{"compound": "ZnGeN2", "space_group": "Pmc21", "method": "r2SCAN meta-GGA", "net magnetization [μB/atom]": 0.00}
{"compound": "Mo3Se4", "space_group": "R-3", "method": "DFT (PBEsol)", "net magnetization [μB/atom]": 0.00}
{"compound": "LuScNi2", "space_group": "Pmmn", "method": "r2SCAN meta-GGA", "net magnetization [μB/atom]": 0.00}
{"compound": "Ba2Lu2O5 (barium lutetium oxide)", "space_group": "Ima2", "method": "HSE06 hybrid DFT", "net magnetization [μB/atom]": 0.00}
{"compound": "AlBaGeH", "space_group": "P3m1", "method": "DFT (PBE)", "net magnetization [μB/atom]": 0.00}
{"compound": "EuIr2Si2 (europium iridium silicide)", "space_group": "P4/nmm", "method": "r2SCAN meta-GGA", "net magnetization [μB/atom]": 0.00}
{"compound": "β-ZrNBr", "method": "DFT (PBE)", "net magnetization [μB/atom]": 0.00}
{"compound": "Ti-Ta-Os-Ir compound Ti2TaOs2Ir", "space_group": "P-3m1", "method": "DFT (PBE)", "net magnetization [μB/atom]": 0.00}